formula	space group	system	functional	remark	result
MoBr4 on the (110) surface of molybdenum precovered with 7.1 CH3 species per nm²	-	1.12 nm² of surface per periodic cell	optB88-vdW//rev-vdW-DF2	the same calculation in rev-vdW-DF2 missed its lab check on clean surfaces	adsorption energy E_ads (negative = bound) -1.37 eV
breakup of surface-bound CH3OH into adsorbed CH3 and OH fragments on the (0001) face of ruthenium already carrying 9.8 CO per square nanometer	-	1.02 nm² of surface per periodic cell	r2SCAN+rVV10//rev-vdW-DF2	the same calculation in rev-vdW-DF2 missed its lab check on clean surfaces' barriers; the barrier may be too high, as the path starts above the reactants' lowest state	barrier height from the adsorbed reactant to the transition state 2.04 eV; activation energy of the reverse reaction from the separately adsorbed products 2.54 eV; apparent activation barrier, referenced to the gas-phase reactant 0.83 eV; ΔΔE_TS (covered − clean, each vs. gas phase) -0.08 eV
wurtzite GaN	P63mc	Mn on Ga's site next to a vacancy of N, charge +1, spin 2, about Cs symmetry, nucleus: Ga with 4 N at 1.94 to 1.98 Å, 3.25 Å from the atom with the most spin	PBEsol on HSE06 geometries	the isotropic part lacks core polarization	⁶⁹Ga isotropic hyperfine coupling 22.8 MHz; ⁶⁹Ga anisotropic hyperfine parameter b (A∥ = a + 2b) 1.22 MHz
beta-Ga2O3	-	sulfur replacing oxygen neighboring sulfur replacing oxygen, charge +1, spin 1/2, on the O site with 3 Ga at a mean 1.91 Å and the O site with 3 Ga at a mean 1.91 Å, about Ci symmetry, nucleus: O with 3 Ga at 1.84 to 1.95 Å, 3.14 Å from the atom with the most spin, mean of 2 alike	DD-PBE0 on HSE06 geometries	this charge is never the stable one	isotropic part of the ¹⁷O hyperfine tensor -7.15 MHz; ¹⁷O anisotropic HFCC A_aniso (A∥ = A_iso + 2A_aniso) -2.35 MHz; e²qQ/h for ¹⁷O 5.34 MHz; site spin magnetisation (Voronoi-cell integration) 0.013 electrons
α-cristobalite SiO2(101) with 4.9 single silanols per nm²	-	reaction Y-O-H* + InMe3 → Y-O-InMe2* + CH4 (next cycle's ligand exchange; following O-H* + YCp3 → O-Y(C5H5)2* + CpH and then O-Y(C5H5)2* + H2O → O-Y(C5H5)(OH)* + CpH and then O-Y(C5H5)(OH)* + H2O → O-Y(OH)2* + CpH; the grafted Y is bonded to three O and one OH of the surface), 1.63 nm² cell	r2SCAN+rVV10	a surface group had already gained or lost an atom, unlike in the equation; the reference surface relaxed to a lower form; the starting fragment isn't quite the equation's; charges from the smooth valence density	q_Bader(reacting O) at the TS -1.32 e; q_Bader(reacting H) at the TS 0.45 e; q_Bader(reacting In) at the TS 1.42 e; q_Bader(reacting C) at the TS -0.34 e
amorphous InZnO_x (In/Zn = 2/1)	-	O atom (bonded to 3 In and 1 Zn; 3.05 Å from the defect) at an O vacancy holding one H (charge -1; as H on metal; the missing O was bonded to 4 In; nearest metals In at 2.0 Å, In at 2.2 Å, In at 2.3 Å, In at 2.6 Å and Zn at 3.5 Å)	DFT-r2SCAN	such values missed their lab check; a learned potential made the glass; it may ionize in a larger cell; metals trap two of the electrons, and in HSE06 such forms are almost never as stable as charge +1; the sign means little, as η is near 1	¹⁷O C_Q 1.70 MHz; η (EFG) 0.93
interstitial Au in amorphous HfSiO4	-	E_F = E_g/2 above the VBM	r2SCAN+rVV10 on r2SCAN geometries	not checked against measurements; a learned potential made the glass	equilibrium charge state 1 e
Hf(NH)F2(ads) → HfNF2(ads) + H(ads) on HfN(100) with mixed Hf/N termination	-	-	harmonic transition-state theory on r2SCAN+rVV10//rev-vdW-DF2	the same calculation in rev-vdW-DF2 missed its lab check on barriers; the barrier may be too low, as DFT didn't follow the whole path	decadic logarithm of the forward rate coefficient in s⁻¹ at 200 °C 3.4; decadic logarithm of the forward rate coefficient in s⁻¹ at 300 °C 4.9; decadic logarithm of the forward rate coefficient in s⁻¹ at 400 °C 6.0; log10 of the reverse rate coefficient in s⁻¹ per surface site at 300 °C, for unit coverages of the reacting species 4.2
gaseous SiMe3Cl	-	name: chlorotrimethylsilane	binary-encounter-Bethe (BEB) theory on G0W0 levels//ωB97X-D3(BJ)	not checked against measurements	⟨σ_ion v⟩ for Maxwellian electrons at kT_e = 2 eV 2.7e-16 m³/s; ⟨σ_ion v⟩ for Maxwellian electrons at kT_e = 3 eV 2.7e-15 m³/s; ⟨σ_ion v⟩ for Maxwellian electrons at kT_e = 5 eV 2e-14 m³/s; ⟨σ_ion v⟩ for Maxwellian electrons at kT_e = 10 eV 1.1e-13 m³/s
intermediate of the gas-phase ligand exchange Nb(N(CH3)2)5 + BH3 → NbH(N(CH3)2)4 + BH2N(CH3)2	-	in the singlet state, with the new bonds and those yet to be cleaved	r2SCAN-D4//ωB97X-D3(BJ)	not checked against measurements	relative enthalpy ΔH at 298 K (isolated reactants taken as zero) -173.8 kJ mol⁻¹
V_Ga near the HfO2/GaAs(110) interface	-	depth 7.1 Å in GaAs from interface 2, the lower (110) GaAs face in contact with HfO2, bonded to 4 As	HISS	one site in one model; the defect moves or rebonds away from this site; the same calculation in HSE06 missed its lab check	U_eff (q = +2) -0.53 eV; U_eff (q = +1) 1.08 eV; U_eff (q = 0) -1.02 eV; U_eff (q = -1) 0.51 eV
interstitial Zn in amorphous Ru37Ta37N26	-	relaxed from the largest voids, site-averaged	RPBE on r2SCAN geometries	not checked against measurements; a learned potential made the glass	insertion energy relative to bulk Zn 1.16 eV
amorphous InZnO_x (In/Zn = 1/5)	-	Zn atom (bonded to 4 O; 3.79 Å from the defect) at interstitial H (charge -1; as H on metal; nearest metals Zn at 1.7 Å, Zn at 1.7 Å, Zn at 1.7 Å, Zn at 3.3 Å and Zn at 3.4 Å)	HSE06 on r2SCAN geometries	such values missed their lab check; a learned potential made the glass; usually not the lowest form at this charge	zinc-67 quadrupolar coupling C_Q 22.3 MHz
short-circuited Pt(111)/Hf0.5Zr0.5O2(111)/Pt(111) capacitor with the film in the ferroelectric Pca2_1 phase	-	6 cation planes thick, ordered alloy, fcc Pt strained to fit the film, abrupt single-domain model, polarization counted from cubic fluorite, with 1 O removed for each outermost cation at its top interface	r2SCAN+rVV10	not checked against measurements; an electrode reconstructed	shift in the average of the top and bottom electron barriers on switching the polarization from down to up -0.31 eV; energy difference between polarization states (up minus down) 0.63 J m-2; bias V_TE on the top electrode for degenerate ±P states (linear approximation) -1.09 V
cubic Ga3AlP4	P-43m	antimony replacing gallium, atomically ordered alloy, each species in equilibrium with its pure elemental phase	rev-vdW-DF2 with HSE06 band edges	not checked against measurements	formation energy with the Fermi level at midgap 2.83 eV; equilibrium charge state for a mid-gap Fermi level 1 e
V_O + Cl near the interface of o-Hf0.5Zr0.5O2(100) on amorphous Al2O3	-	within non-crystalline Al2O3, 0.0 Å from interface no. 1	DFT-HSE06	one site in one model	net spin magnetic moment in charge state -2 1 Bohr magnetons; shortest interatomic distance from the Cl atom to a bonded neighbour, Al, charge state -2 2.319 Å; IAO charge on the chlorine atom (q = -2) -0.01 e; largest atomic Hirshfeld spin population, on Zr, charge state -2 0.39 Bohr magnetons
the gas-phase reaction CH2CHNCCH2 → CH2CNH + C2H2	-	-	PBE0-D3(BJ)	the same calculation in ωB97M-V missed its lab check on main-group barriers	activation enthalpy ΔH‡ at 298 K, one step 358.9 kJ mol⁻¹; activation entropy ΔS‡ at 298 K, 1 bar, one step 23 J/(mol K)
clean Pt(111) single-crystal surface	-	ordered monolayer of the phosphonic acid C10H6F17O3P (R-PO(OH)2 → RPO3* + H2, R = 1H,1H,2H,2H-perfluorodecyl), 3.75 × 10¹⁴ molecules/cm², 1 per cell	r2SCAN+rVV10 on rev-vdW-DF2 geometries	not checked against measurements	average reaction energy per adsorbate (uncoated surface and gas as reference, negative = favourable) -0.93 eV; bare-surface work function Φ_0 5.84 eV
gas-phase ligand exchange between Mo(N(CH3)2)4 and SiH2Cl2 yielding Mo(N(CH3)2)3(SiHCl2) and HN(CH3)2	-	-	PW6B95-D3(BJ)//ωB97X-D3(BJ)	not checked against measurements; part of the path wasn't followed, so the barrier may be higher	ΔH_TS (298 K, singlet, step 1 of 2, vs. separated reactants) 76.9 kJ mol⁻¹
polar orthorhombic (Pca21) Hf0.25Zr0.75O2 with Ga on 6.25% of the cation sites and compensating vacancies on 1.56% of the O sites	-	stress-free, one quasi-random Zr23Hf7Ga2O63 cell, single domain, axis 1 the long one and 3 along the polarization as counted from fluorite	DFT-r2SCAN	not checked against measurements	piezoelectric coefficient e33 -1.11 C m⁻²; piezoelectric coefficient e31 -1.69 C m⁻²; piezoelectric coefficient e32 -1.74 C m⁻²; piezoelectric coefficient e15 -0.28 C m⁻²; piezoelectric coefficient e24 0.96 C m⁻²
F-doped silicon oxide (SiOF) with 7 at.% F (amorphous Si36F8O68 model)	-	reaction Si-O + HBr → Si-Br + H-O of one molecule with one Si-O bond, one bond chosen as representative, 1.62 Å long, coordination 4 O at the attacked Si and 2 Si at the leaving O, angle at that O 142°	PBE0-D3(BJ) on r2SCAN+rVV10 geometries	the glass is a bond-switching model; the highest of 2 saddles	calculated Γ-point band gap of the cell at the transition state 6.45 eV
monoclinic HfO2	P21/c	Si on Hf's site next to Zr on Hf's site, charge +1, spin 1/2, about C1 symmetry, nucleus: Si with 5 O at 1.70 to 1.89 Å, part of the defect, 2.76 Å from the atom with the most spin	DFT-HSE06	the isotropic part lacks core polarization	smallest-magnitude principal value of the ²⁹Si hyperfine tensor 15.1 MHz; ²⁹Si A-tensor principal component of second-largest magnitude 16.4 MHz; largest-magnitude principal value of the ²⁹Si hyperfine tensor 16.8 MHz
cubic Cu	Fm-3m	atomic phosphorus adsorbed on the (111) surface, unreconstructed stepped (332) surface with 11.7 Å wide terraces separated by close-packed, {111}-microfaceted B steps, one P every 7.6 Å along the step direction	r2SCAN+rVV10 on rescaled PBEsol geometries	this method missed its lab check	step binding energy (most stable step site vs. most stable terrace site, positive if the step is favored) 0.77 eV; step energy change Δβ per unit length (P moved from terrace to step) -102 meV/Å; log10 of the step-to-terrace site occupancy ratio (most stable site of each, dilute Boltzmann estimate at 25 °C) 13.0; log10 of the step-to-terrace site occupancy ratio (most stable site of each, dilute Boltzmann estimate at 200 °C) 8.2; log10 of the step-to-terrace site occupancy ratio (most stable site of each, dilute Boltzmann estimate at 400 °C) 5.8
gas-phase oxidative addition Ir(hfac)(CO)2 + N2H4 → Ir(hfac)(NH2)2(CO)2	-	hfac: hexafluoroacetylacetonate	ωB97X-D3(BJ)	-	ΔS_rxn at 298 K and 1 bar -160.0 J/(mol K); ΔZPE_rxn -2.7 kJ mol⁻¹